Computed values

At the DFT (r2SCAN) level, a (100)-oriented tetragonal intermetallic BaPtGa surface [#129] (9.3 Å thick) shows an E_vac − EF of 2.76 eV.
According to DFT (PBEsol), a (001)-oriented tetragonal intermetallic MnFe₄ surface [#139] (14.0 Å thick) has an E_vac − EF of 4.00 eV.
According to DFT (PBEsol), a (010)-oriented monoclinic NiGeP₃ surface [#9] (10.6 Å thick) has an E_vac − EF of 4.57 eV.
At the mBEEF level, a (100)-oriented tetragonal rhodium niobium oxide RhNbO₄ surface [#109] (10.1 Å thick) shows an E_vac − EF of 6.35 eV.
At the DFT (PBEsol) level, the (11-20) surface of V2Ru3Ge2 [R3m] (6.2 Å film) shows an E_vac − EF of 4.60 eV.
At the DFT (PBEsol) level, the (100) surface of CoPt4Ni4 [I4/mmm] (11.9 Å film) shows an E_vac − EF of 5.02 eV.
According to DFT (PBEsol), a (110)-oriented monoclinic AgTeSe₄ surface [#13] (7.9 Å thick) has an E_vac − EF of 4.96 eV.
At the DFT (PBEsol) level, a (110)-oriented tetragonal intermetallic Y₄AgIn surface [#123] (10.0 Å thick) shows an E_vac − EF of 3.18 eV.